* Mg3CdTe4 (space group P-43m), interstitial C, an ordered alloy: r²SCAN+rVV10 Bader charge of the C atom in charge state +3 -0.92 e, Bader charge of the C atom in charge state +2 -1.03 e, Bader charge of the C atom in charge state +1 -1.12 e, Bader charge of the C atom in charge state 0 -1.34 e, Bader charge of the C atom in charge state -1 -1.67 e, Bader charge of the C atom in charge state -2 -1.69 e
* C on N's site in a stack of amorphous HfO2 between TiN(001) electrodes, in the electrode's outer plane at interface 1, at a site bonded to 5 Ti, 8.6×10¹³ per cm²: DFT-HSE06 (remark: one site in one model) Q_Bader(C) -1.84 e